DFT results

monoclinic C<sub>4</sub>H<sub>10</sub>F<sub>4</sub>GeS<sub>2</sub> in P2<sub>1</sub>/c by rVV10 (remark: doubtful) → conduction-band effective mass 4.24 m_e
rhombohedral CrCu<sub>2</sub>Cl<sub>6</sub> in R3 by r2SCAN+D3(BJ) → ρ<sub>calc</sub> 3.418 g cm⁻³, mean distance to the closest neighbouring atom 2.212 Å, lattice constant a 6.164 Å, unit cell dimension c 17.35 Å, mean Cr-site bond distance (CN = 6) 2.353 Å